| compound | space group | functional | absorption cross section per unit volume of a small sphere in water from 400 to 700 nm [μm²/μm³] | absorption cross section per unit volume of a small sphere in water from 700 to 1350 nm [μm²/μm³] |
|---|---|---|---|---|
| rhombohedral PdNiTe₆ | R3̄, no. 148 | r²SCAN+rVV10 | 12 | 2.9 |